First-principles data

compound, space group, system, functional, remark, result
InAl2As2Sb, P3m1, -, PET-OMAD-S (machine-learned potential), -, ΔE_f -0.22 eV/atom
Cu2ZnSnS3Se, P1, -, GLLB-SC, -, theoretical lowest direct bandgap 1.001 eV
O5 Te2 Zn1, "Pbcn, No. 60", -, GGA-PBEsol, -, lowest zone-center optical phonon frequency (negative if imaginary) 34.38 cm-1
Al3 C6 Zr4, "P6₃/mmc, No. 194", -, r²SCAN, -, lattice parameter along the a axis 3.348 angstrom; length of lattice vector c 33.04 angstrom; theoretical density 5.363 g/cm^3; average nearest-neighbor distance ⟨d_NN⟩ 2.169 angstrom
Si4 Ti1 V1 Zr2, "Pmmm, No. 47", -, PET-MAD-S 1.6 (machine-learned potential), -, cell volume per atom 15.9 Å3/atom
In1 Sc1 Sn2, "Fm-3m, No. 225", -, PET-OMAD-S (machine-learned potential), -, cell volume per atom 24.6 Å3/atom
YAlN2, P4/mmm, -, HSEsol, -, theoretical band gap 1.56 eV
Pb2Cd2SSe3, Pm, -, PET-OMat-S (machine-learned potential), -, ΔE_f -0.51 eV/atom
Al1 N2 Sc1, "Cm, No. 8", "[001] axis strained by +3%, remaining dimensions unchanged", r²SCAN, doubtful, directionally averaged hole effective mass (harmonic mean) 2.422 m_e
C4 Nb1 Ta3, "Cmmm, No. 65", ε_biax = +3% in the (001) plane, GGA-PBE, -, theoretical band gap 0.00 eV
Au3 Cs1 O2, "P-3m1, No. 164", -, GGA-PBEsol, -, "lowest zone-center optical phonon frequency (negative if imaginary) 29.49 cm-1; average ε_∞ 5.119; n_avg (long-wavelength limit, mean over directions) 2.263"
CdSnO3, C2/m, -, r²SCAN, doubtful, directionally averaged hole effective mass (harmonic mean) 2.167 m_e
rhombohedral Sb, -, under 4 GPa, LDA+SOC, doubtful, electronic density of states near the Fermi level (within about 0.2 eV) 0.136 states/eV per atom
CuCdInO3, P3m1, at 10 GPa, r²SCAN, -, relative change in volume ΔV/V_0 -6.516 %
C1 Hf2 Si1, "P4/mmm, No. 123", -, PET-OMAD-S (machine-learned potential), -, G_H 82.15 GPa; E_VRH 212.7 GPa; second-order elastic constant C11 278.5 GPa; second-order elastic constant C12 171.7 GPa; second-order elastic constant C13 64.21 GPa; second-order elastic constant C33 396.4 GPa
Br3 Cl1 Na4, "Pm-3m, No. 221", under 1 GPa, GW (G₀W₀@PBEsol), -, theoretical lowest direct bandgap 7.058 eV
Al2 O6 Sc1 Y1, "R3, No. 146", -, MACE-MPA-0 (machine-learned potential), without LO-TO splitting, highest-frequency Γ mode without LO–TO splitting 720 cm-1
Mo2 Se1 Te3, "P3m1, No. 156", ε_biax = +1% in the (0001) plane, TASK, -, theoretical lowest direct bandgap 0.746 eV
In4 S1 Se3, "Pm, No. 6", -, SevenNet-l3i5+D3(BJ) (machine-learned potential), -, incompressibility 30 GPa
Cl1 Cr1 P1, "P-6m2, No. 187", under 6 GPa, LDA, -, electronic density of states near the Fermi level (within about 0.2 eV) 0.891 states/eV per atom; spin polarization near E_F 48.45 %; maximum local spin moment 3.349 Bohr magnetons
O5 Ti1 W1, "Amm2, No. 38", ε_biax = +2.4% in the (001) plane, vdW-DF-C09, -, cell volume per atom 13.4 Å3/atom
RuNiAl2, Fm-3m, -, PET-MAD-S 1.6 (machine-learned potential), -, longitudinal sound velocity v_l (polycrystalline) 6.837 km/s; isotropic aggregate V_S 3.941 km/s; Debye temperature Θ_D from the average sound velocity 561.9 K
Bi3 S3 Sb1 Te3, "R3m, No. 160", +2% [1-100] uniaxial strain, SevenNet-0+D3(BJ) (machine-learned potential), -, E_strain 0.364 meV per atom; applied uniaxial stress (σ > 0 for tension) 0.381 GPa
Hf1 O4 Si1, "I-4m2, No. 119", -, GGA-PBE, -, directionally averaged hole effective mass (harmonic mean) 4.885 m_e